Calculations on Al-terminated fluorite PtAl2(111) with a flat, clean surface (cut leaving the top layer 0.85 Å over a (Pt) layer, smallest surface repeat unit) with r²SCAN + Boltzmann transport (remark: this method missed its lab check on pure metals) yield a degree of diffuse electron scattering, 1 - p (0 when purely specular) of 0.710, a (ρ − ρ_bulk)·d per surface of a thick film of 11.10 μΩ cm nm, a drift-momentum loss fraction 1 − p on electron scattering, as calculated before relaxation (specular = 0) of 0.714 and an excess resistivity × film thickness per surface, thick-film limit, assuming completely diffuse surface scattering of 15.65 μΩ cm nm.

With r2SCAN, we obtain for hexagonal GaN (P63mc) in which O substitutes for 1.39% of the N (dopant concentration 6.1×10²⁰ cm⁻³) (neutral dopants on a regular lattice, r2SCAN cell of the dopant-free crystal, SOC off) (remark: not checked against measurements) an EF − EC (rigid-band approximation, undoped host at the same electron concentration) of 0.968 eV and a Fermi-level DOS of the undoped crystal in the rigid-band approximation (RBA) at the same electron density n of 1.3e+21 per eV per cm³.

Calculations on an isolated pair of neutral Br and In atoms (lowest electronic state found) with scalar-relativistic r²SCAN yield a HOMO eigenvalue at an interatomic distance of 0.7 Å of -2.33 eV, a HOMO eigenvalue at an interatomic distance of 0.8 Å of -2.57 eV, a HOMO eigenvalue at an interatomic distance of 0.9 Å of -2.90 eV, a HOMO eigenvalue at an interatomic distance of 1 Å of -3.25 eV, a HOMO eigenvalue at an interatomic distance of 1.1 Å of -3.56 eV and a HOMO eigenvalue at an interatomic distance of 1.2 Å of -3.82 eV.

With r²SCAN+rVV10, we obtain for the reaction 1/2 F2(g) → F(surface) on initially unpassivated ruthenium (0001) surface with fluorine adsorbed to an areal density of 5.3 atoms/nm² (cell area 0.76 nm²) (remark: this method missed its lab check) a mean differential reaction energy over the range from zero to this coverage of -3.33 eV and an average reaction energy from 4.0 per nm² to this coverage of -3.26 eV.

With r²SCAN+rVV10, we obtain for La-doped wurtzite AlN with La on 16.7% of cation sites, filling adjacent (0001) planes one after another (zero stress, Al40La8N48 supercell, homogeneous polarization switching via the layered hexagonal phase) a cell volume per cation at the saddle point of 23.58 Å^3, a ratio of lattice constants c/a at the transition state of 1.314 and a calculated electronic band gap (at the transition state) of 0.9 eV.

With r²SCAN on r²SCAN+rVV10 geometries, we obtain for one H2O molecule in silicon-rich amorphous SiN:H network in which H makes up 13% of the atoms (Si52N56H16 cell) (remark: not checked against measurements; the glass is a bond-switching model; for the intact gas, which may also react with the glass) an energy of solution at the energetically preferred site (w.r.t. the free gas, negative means bound, median of 5 model cells) of -0.39 eV.

Calculations on gaseous GeCl2Br2 (name: dibromodichlorogermane) with ωB97M-V//ωB97X-D3(BJ) (remark: not checked against measurements) yield an adiabatic ionisation potential (AIP) of 10.50 eV, a vertical EA of 0.98 eV, an adiabatic electron affinity Eea of 2.19 eV and a vertical detachment energy of the anion of 3.54 eV.

With r2SCAN, we obtain for Ru_Hf in monoclinic HfO2 (spin state with total moment 2 μB for defect charge 0 and 1 μB for defect charge -1) (remark: such values missed their lab check) a Franck–Condon shift dFC in charge state 0, from the geometry of charge state -1 of 0.77 eV, a Huang–Rhys factor on the q = 0 potential energy surface, starting from the q = -1 structure of 14, an effective mode energy in charge state 0, one-dimensional 0/-1 configuration coordinate of 44 meV, a Franck–Condon shift dFC in charge state -1, from the geometry of charge state 0 of 0.78 eV, a Huang–Rhys factor on the q = -1 potential energy surface, starting from the q = 0 structure of 15 and an effective mode energy in charge state -1, one-dimensional 0/-1 configuration coordinate of 44 meV.

With PBE0-D3(BJ)//ωB97X-D3(BJ), we obtain for AgCl(PH3) → Ag(PH3) + Cl (gas phase) (remark: not checked against measurements) a BDE(0 K) of 4.26 eV.

With RPBE, we obtain for Rh in Fm-3m, #225 ((111)[11-2] shear superimposed on a constant hydrostatic tensile stress of 2 GPa, other stress components relaxed, stress and strain relative to the hydrostatic state) a shear force per unit deformed area at 1.4% shear strain of 1.70 GPa, a shear force per unit deformed area at 3.5% shear strain of 4.10 GPa, a shear force per unit deformed area at 7% shear strain of 7.47 GPa, a shear force per unit deformed area at 10.5% shear strain of 9.80 GPa, a shear force per unit deformed area at 12.2% shear strain of 10.5 GPa and a shear force per unit deformed area at 14% shear strain of 10.8 GPa.

Calculations on the Si-N cleavage reaction in silicon nitride wet etching by aqueous HF2⁻ (model cluster Si(NH2)2F-NHSiH3) (2 additional explicit water molecules, 1 M etchant, associative mechanism) with r²SCAN-D4/SMD//B3LYP-D4 (remark: this method missed its lab check; in ωB97M-V/SMD it lies below a neighboring minimum, so is no barrier from that side) yield a ΔG‡ of TS4 (H transfer) measured from the separated reactants at 25 °C of -5.0 kJ mol⁻¹.

Calculations on the gas-phase oxidative addition Rh(EtCp) + NH3 → RhH(EtCp)(NH2) with ωB97M-V//ωB97X-D3(BJ) (remark: this method missed its lab check on activation energies) yield a ΔH‡(298 K) relative to separated reactants on the singlet surface of 25.5 kJ mol⁻¹.

With r²SCAN+rVV10, we obtain for the etch step (*N)2(*NH)Si(OH) + HCl(g) → (*N)(*NH)SiCl(OH) + *NH (HCl breaking the Si-N back bond (to *N)) on β-Si3N4(0001) with 6.0 × 10¹⁴ OH/cm² and 6.0 × 10¹⁴ NH/cm² (in-plane cell area of 1.50 nm²) (remark: this method missed its lab check on barriers; the surface is metastable, as it has a lower form) an activation barrier relative to the adsorbed reactants of 3.00 eV, a transition state energy ETS referenced to the free reactants of 2.64 eV and an activation energy Ea of the reverse reaction from an intermediate of 2.53 eV.

With PBE0-D3(BJ)/SMD//B3LYP-D4, we obtain for the reaction of HF with Ga(OH)2(H2O)–OGa(OH)2(H2O) (model compound for Ga2O3) that cleaves the Ga–O linkage in aqueous solution (microsolvated by 3 extra waters, 1 mol/L etchant, metal binds the entering ligand first) (remark: this method missed its lab check; the metal has fewer neighbors than in many solids, so may react far more easily than its film; the metal may hold too few waters; ωB97M-V's barriers on metals are below measured ones; forms with a further bridge, which can be much lower, were left out) a free energy of activation ΔG_act (25 °C, max. rise from reactants or any prior minimum) of 35.8 kJ mol⁻¹ and a common logarithm of the transition-state theory (TST) rate per bond per second in 1 molar etchant at 25 °C of 6.5.

Calculations on Zr2Al in I4/mcm, #140 (r2SCAN-relaxed structure) with r2SCAN yield a specific Sharvin conductance, (001) plane of 0.640 ×10¹⁵ S/m², a specific Sharvin conductance, (100) plane of 0.496 ×10¹⁵ S/m², a specific Sharvin conductance, (110) plane of 0.501 ×10¹⁵ S/m², a specific Sharvin conductance, (101) plane of 0.650 ×10¹⁵ S/m² and a specific Sharvin conductance, (111) plane of 0.622 ×10¹⁵ S/m².

With DLPNO-CCSD(T)/CBS//B3LYP-D4 plus ωB97M-V/SMD solvation, we obtain for the reaction of HF with Si(OSiH3)(OH)F–OSiH3 (model compound for SiO2) that cleaves the Si–O linkage in aqueous solution (3 additional explicit water molecules, 1 M etchant, associative mechanism) (remark: this method missed its lab check) a reactant-complex free energy at 25 °C, referenced to the free reactants of 27.5 kJ mol⁻¹, a Gibbs free energy of the first transition state (Si-F bond formation and 2 H transfers) relative to the separated reactants at 25 °C of 57.7 kJ mol⁻¹, a relative Gibbs energy of intermediate 1 (adduct, 25 °C, separated reactants = 0) of 35.7 kJ mol⁻¹, a Gibbs free energy of the second transition state (H transfer) relative to the separated reactants at 25 °C of 45.3 kJ mol⁻¹, a G(INT2, adduct) − G(separated reactants) at 25 °C of 42.7 kJ mol⁻¹ and a Gibbs energy ΔG of the Si–O bond-breaking transition state TS3 at 25 °C referenced to infinitely separated reactants of 46.2 kJ mol⁻¹.

Calculations on the reaction Si-Si + HF → Si-F + H-Si of one molecule with one Si-Si bond in amorphous Si44O66 (SiOₓ, x = 1.5) (at one 2.34 Å bond picked as typical, with the attacked Si bonded to 2 O and 2 Si, and the leaving Si to 4 Si at angles of 96°, 97° and 104° to the bond) with r²SCAN+rVV10 (remark: not checked against measurements; the glass is a bond-switching model) yield a pre-reactive complex energy relative to the separated reactants (free molecule and empty glass) of -0.13 eV.

With r²SCAN-D4//ωB97X-D3(BJ), we obtain for the process TaOCl3(g) + e⁻ → TaOCl2(g) + Cl⁺(g) + 2e⁻ (remark: not checked against measurements) an Eth (thermochemical, 0 K) of 17.96 eV.

With HSE06, we obtain for the H_i–Li_Zn pair in InGaZnO4 in P2/m, #10 (Ga and Zn ordered in rows, charge +1, spin 1/2, about C1 symmetry, nucleus: Zn with 4 O at 1.93 to 1.98 Å, 2.53 Å from the atom with the most spin) a CQ(⁶⁷Zn) of -7.34 MHz, a η_EFG of 0.18, a Voronoi spin population of the atom of 0.007 electrons, a s-projected spin magnetization within the atom's PAW sphere of -0.004 electrons, a PAW-sphere p spin population of the atom of -0.005 electrons and a d-projected spin magnetization within the atom's PAW sphere of 0.017 electrons.

Calculations on the O impurity in a Σ3(110) twist boundary of BCC Mo (interstitial occupancy, solute areal density of 2.37×10¹⁴ cm⁻²) with PBEsol + Landauer transport (remark: the same calculation in r2SCAN missed its lab check on pure metals' clean boundaries; may not be converged) yield an added area-specific resistance vs. the undoped boundary of 0.164 fΩ m², a RA product of 0.905 fΩ m², a 1 − T̄ (T̄ = mean electron transmission probability) of 52.0 % and an areal Landauer conductance of 0.5745 ×10¹⁵ S/m².

With PBE0-D3(BJ)/SMD//B3LYP-D4, we obtain for aqueous-phase Si–O bond scission in the SiO2 model cluster Si(OSiH3)F2-OSiH3 by H2O with the assistance of H2PO4⁻ (3 additional explicit water molecules, 1 M etchant, associative mechanism) (remark: this method missed its lab check; in ωB97M-V/SMD it lies below a neighboring minimum, so is no barrier from that side) a Gibbs free energy of the second transition state (H transfer) relative to the separated reactants at 25 °C of 19.4 kJ mol⁻¹ and a relative Gibbs energy of the third transition state (hydrogen transfer, 25 °C, separated reactants = 0) of 28.8 kJ mol⁻¹.

Calculations on the gas-phase dissociative ionization e⁻ + IrCp(CO)(PMe3) → Ir(CO)(PMe3)⁺ + Cp + 2 e⁻ with B2GP-PLYP-D3(BJ)//ωB97X-D3(BJ) (remark: not checked against measurements) yield an Eth (thermochemical, 0 K) of 10.94 eV.

With PBEsol + non-self-consistent spin-orbit coupling on rescaled r²SCAN geometries, we obtain for a free-standing wire, 0.75 nm across and running along [111], of RhSi in P213, #198 (periodic Rh14Si14 cell of 28 atoms, current parallel to the wire, at 300 K) (remark: not checked against measurements; partly reconstructed from the ideal cut) a ballistic conductance at E − EF = -0.2 eV of 1.35 G₀, a ballistic conductance at E − EF = -0.1 eV of 0.918 G₀, a ballistic conductance at E − EF = +0.1 eV of 0.870 G₀ and a ballistic conductance at E − EF = +0.2 eV of 0.449 G₀.

Calculations on the reaction O-H* + AlMe2(OiPr) → O-AlMe(OiPr)* + CH4 (AlMe2(OiPr) = isopropoxodimethylaluminium) on amorphous Al2O3 film surface with an areal OH density of 7.2/nm² (supercell area of 1.11 nm²) with r²SCAN+rVV10 (remark: this method missed its lab check on barriers; includes a surface proton's move; one patch of a glass that a learned potential made; the slab has a lower form) yield an activation energy from the adsorbed state of 0.77 eV.

With HSE06 at r²SCAN's lattice, we obtain for C on Si's site next to interstitial N in diamond cubic Si in Fd-3m (charge 0, C1 symmetry, local vibrational mode: the 2nd highest of 5) a harmonic frequency calculated in the 64-atom host supercell with one k-point of 764 1/cm.

Calculations on the aqueous cleavage of the Al-O bond of [Al(OH)(H2O)4-OH2]²⁺ by water (water ligand exchange in neat water with 3 additional explicit waters) with PBE0-D3(BJ)/SMD//B3LYP-D4 (remark: this method missed its lab check; continuum solvation is poor at so high a charge; ωB97M-V's barriers on metals are below measured ones) yield a free energy of activation ΔG_act (25 °C, max. rise from reactants or any prior minimum) of 32.1 kJ mol⁻¹ and a log10 of the Eyring rate constant per bond (s⁻¹) in pure water at 25 °C of 7.2.

Calculations on F_O in C-type Sc2O3 (ground-state configuration in each charge state) with r2SCAN (remark: not checked against measurements) yield a lowest eigenvalue of the elastic dipole tensor in charge state -1, with the Fermi level at the VBM (positive for lattice expansion) of 5.4 eV, an intermediate principal value of the elastic dipole tensor (positive = expansive) for charge state -1, Fermi level at the VBM of 8.1 eV and a maximum eigenvalue of the elastic dipole tensor Pij for q = -1 and EF = E_VBM (positive = expansive) of 9.6 eV.

Calculations on bulk t-BaTiO3 (P4mm) (at -3% biaxial strain in its (001) plane) with PBEsol on r²SCAN+rVV10 geometries (remark: not checked against measurements) yield an optical permittivity normal to (001) of 5.11.

With RPBE on rescaled r²SCAN geometries, we obtain for a free-standing wire, 0.95 nm across and running along [110], of MoSi2 in I4/mmm, #139 (wire stoichiometry Mo8Si16, 24 atoms in the 1D unit cell) (remark: partly reconstructed from the ideal cut; functionals differ widely on its moments) a largest local magnetic moment on any atom of 0.00 μ_B.

With PBEsol ΔSCF on r²SCAN+rVV10 geometries, we obtain for a C atom (bonded to 2 H, C and Al; one of 3 alike) of intact adsorbed AlEt3 on O-covered Ir(111) (0.25 ML, fcc sites, 2×2) (surface concentration Γ = 0.98 nm⁻²) (remark: its lab check passed, but had no case like this; at best metastable, as a reacted form is lower) a C 1s BE (vs. EF, one-point calibration to experiment) of 282.72 eV.

Calculations on a Zn atom (bonded to 5 O; 2.75 Å from the defect) at an O vacancy holding one H (charge +1; as H on metal; the missing O was bonded to 3 In and 1 Zn; nearest metals Zn at 1.9 Å, In at 2.2 Å, In at 2.6 Å, In at 2.7 Å and Zn at 2.7 Å) in amorphous In-Zn mixed oxide with a molar In-to-Zn ratio of 1:1 with LAK on r²SCAN geometries (remark: such values missed their lab check; a learned potential made the glass) yield a ⁶⁷Zn NMR quadrupolar coupling parameter C_Q of -16.6 MHz.

Calculations on Si2(ads) on NiSi(111) with Ni/Si termination with r²SCAN+rVV10//rev-vdW-DF2 (remark: the same calculation in rev-vdW-DF2 missed its lab check; an adsorbate's atoms are at most weakly bonded to each other) yield a formation energy with SiH4(g) and H2(g) as reference states of -0.84 eV.